Formula & Symmetry & Theory & Remark & Electron band mass [m0] \\
\hline
RbNaSeO4 & I-4 & GGA-PBEsol & - & 0.63 \\
HfSr6O8 & Fm-3m & GGA-PBEsol & - & 0.45 \\
Mg2Zn4Se4TeS & Cm & r²SCAN & - & 0.16 \\
AgRbSiF6 & P312 & MVS & - & 0.70 \\
AgLuSr2F8 & I4/mmm & r2SCAN+D3(BJ)-ATM & - & 0.58 \\
Ba2Mg2Te3Se & Pm & TASK & doubtful & 0.53 \\
GaAlS2 & Cm & rVV10 & - & 0.34 \\
K2PbSnP2 & P3m1 & GGA-PBEsol & - & 0.12 \\
KHBr2 & I4/mcm & r²SCAN & - & 0.36 \\
SrBa5O2Se4 & C2/m & r²SCAN & - & 0.53 \\
BeLi2Si & F-43m & WC & - & 0.42 \\
CdAl4As4S & R3m & SCAN & - & 0.34 \\
Ga2Al2PAsSb2 & Amm2 & TM & doubtful: the cell isn't fully relaxed & 0.15 \\
SbTaO4 & I41/a & DFT-LDA & - & 0.82 \\
ScSb2SeS3Br & Cm & r²SCAN & doubtful & 0.42 \\
Cd2MgBeTeSe3 & Cm & GGA-PBEsol & - & 0.14 \\